{"compound": "GePtY", "space_group": "Pnma, orthorhombic", "system": "reaction: uptake_N2", "method": "the RPA on a reaction (on r2SCAN's orbitals)", "energy given off on taking up N2 by the RPA [eV per molecule]": 2.22}
{"compound": "AlLiPt2", "space_group": "I4/mmm, tetragonal", "system": "reaction: uptake_N2", "method": "the RPA on a reaction (on r2SCAN's orbitals)", "energy given off on taking up N2 by the RPA [eV per molecule]": 1.61}
{"compound": "Mn2NiAs2", "space_group": "P-4m2", "system": "reaction: uptake_N2", "method": "the RPA on a reaction (on r2SCAN's orbitals, with some energies from r2SCAN)", "remark": "from its rivals", "energy given off on taking up N2 by the RPA [eV per molecule]": 0.47}
{"compound": "half-Heusler CuMgSb", "system": "reaction: uptake_N2", "method": "the RPA on a reaction (on r2SCAN's orbitals, with some energies from r2SCAN)", "remark": "with the correction of another form of a product", "energy given off on taking up N2 by the RPA [eV per molecule]": 1.28}
{"compound": "Zr2Ir3Pt3", "space_group": "P4mm", "method": "the RPA on a reaction (on r2SCAN's orbitals)", "energy given off on taking up N2 by the RPA [eV per molecule]": 0.97}
{"compound": "SnSr2Tl2Zn", "space_group": "Cm, monoclinic", "method": "the RPA on a reaction (on r2SCAN's orbitals, with some energies from r2SCAN)", "remark": "from its rivals", "energy given off on taking up N2 by the RPA [eV per molecule]": 0.93}
{"compound": "HgSr", "space_group": "Pm-3m, cubic", "system": "reaction: uptake_N2", "method": "the RPA on a reaction (on r2SCAN's orbitals)", "energy given off on taking up N2 by the RPA [eV per molecule]": 1.28}